hexagonal-diamond germanium(10-10) surface (P63/mmc), 10.4 Å thick hydrogen-passivated film by LDA → calculated minimum direct band gap 0.745 eV
PbWS4 (I41/a) by PBEsol0 → calculated minimum direct band gap 2.118 eV
rhombohedral CdPbSTe (R3m) by HSE06@PBE → calculated minimum direct band gap 1.351 eV
rock-salt CsCl (Fm-3m), (001) surface, 3.4 Å film by HSE06@PBE → calculated minimum direct band gap 5.620 eV; vs experiment: bulk CsCl (Pm-3m): band gap = 8.4 eV (approximate, exciton absorption not clearly separated, optical absorption)